DFT results

Ra2CrN3 (P-1) was studied in DFT-r2SCAN, where its formation enthalpy equals -0.9 eV per atom.
Within DFT-r2SCAN, TiNb2Zn (P4mm) is found to have a formation enthalpy of -0.1 eV per atom.
Within DFT-r2SCAN, Sr2Zn7Si (P-4m2) is found to have a formation enthalpy of -0.2 eV per atom.
Within DFT-r2SCAN, hexagonal In3MnSc3Ge2 (P-62m) is found to have a formation enthalpy of -0.5 eV per atom.